formula; space group; system; method; remark; result
HfZrO4; Pc; Al on Hf's site next to W on Hf's site, polar orthorhombic phase, Hf and Zr in alternate (001) planes, charge -1, spin 1, about C1 symmetry, nucleus: O with 1 W at 1.98 Å and 2 Zr at 2.03 to 2.12 Å, 1.98 Å from the atom with the most spin; PBEsol on HSE06 geometries; -; "a_iso(¹⁷O) 2.07 MHz; electron–nuclear dipolar coupling constant T for ¹⁷O (A∥ = A_iso + 2T) -2.46 MHz; electric quadrupole interaction constant eQV_zz/h of O-17 -2.26 MHz; Voronoi atomic spin population ρ 0.073 electrons"
aluminium nitride (AlN); -; native nitrogen interstitial complexed with a scandium atom occupying an aluminum lattice site, charge +1, Cs symmetry, atom: the defect's N, with 1 N, 1 Al and 1 Sc as neighbours; r²SCAN; -; "on-site force constant along the stiffest axis (all other atoms fixed) 75.0 eV/Å²; on-site force constant along the intermediate principal axis (all other atoms fixed) 13.9 eV/Å²; on-site IFC (softest axis, other atoms fixed) 1.34 eV/Å²"
α-cristobalite SiO2(101) surface with 4.9 single silanol groups per nm²; -; "C atom (in C16H36MgN4; bonded to 3 H and C; C-C 1.52 Å; one of 8 alike) of reacted bis(N,N'-diisopropylacetamidinato)magnesium (turned into C16H36MgN4 (with H2 from the slab, on O)), at a coverage of 0.61/nm²"; PBEsol ΔSCF on r²SCAN+rVV10 geometries; "not checked against measurements; other products may be lower"; core-level C 1s binding-energy shift (relative to C bonded to 3 H and C in gaseous Mg(iPr-amd)2, a mean over 8 such atoms) 0.47 eV
aqueous cleavage of the Si-Si bond of SiH3-SiH3 (a cluster model of silicon) by water; -; no added explicit waters, c(etchant) = 1 mol dm⁻³, adduct-free direct pathway; ωB97M-V/SMD//B3LYP-D4; this method missed its lab check; "free-energy level of the transition state relative to the separated reactants, Si-O bond making with Si-Si scission and H transfer, 25 °C 174.1 kJ/mol; Gibbs energy ΔG of the post-reactive complex relative to the reactants at infinite separation (25 °C) -59.1 kJ/mol"